{"formula": "LaInSb2", "sg": "I41/amd", "xc": "r2SCAN", "formation energy per atom [eV per atom]": -0.82}
{"formula": "FeB-type LaSi", "sg": "No. 62", "expt.": "formation enthalpy = -130 kJ/mol (298 K)", "xc": "r2SCAN", "formation energy per atom [eV per atom]": -0.80}
{"formula": "Li2Sc3O5", "sg": "C2/m", "xc": "PBEsol", "formation energy per atom [eV per atom]": -3.06}
{"formula": "Pd3CuH4", "sg": "No. 221", "xc": "r2SCAN", "formation energy per atom [eV per atom]": -0.02}
{"formula": "In2NbMoS4", "sg": "No. 25", "xc": "vdW-DF3-opt2", "formation energy per atom [eV per atom]": -0.89}
{"formula": "HoTl4In5", "sg": "No. 65", "xc": "r2SCAN", "formation energy per atom [eV per atom]": -0.17}
{"formula": "antiperovskite La3InC", "xc": "r2SCAN", "formation energy per atom [eV per atom]": -0.46}
{"formula": "PbZn17Sn2S17", "sg": "No. 156", "xc": "r2SCAN", "formation energy per atom [eV per atom]": -0.87}
{"formula": "KBe2(CO3)2F", "sg": "No. 146", "xc": "r2SCAN", "formation energy per atom [eV per atom]": -2.17}
{"formula": "La3Ga", "sg": "No. 221", "xc": "r2SCANh", "formation energy per atom [eV per atom]": -0.31}
{"formula": "Li2GeMoO6", "sg": "No. 146", "xc": "r2SCAN", "formation energy per atom [eV per atom]": -2.07}
{"formula": "GaGeSiAs", "sg": "No. 160", "xc": "r2SCAN", "formation energy per atom [eV per atom]": -0.20}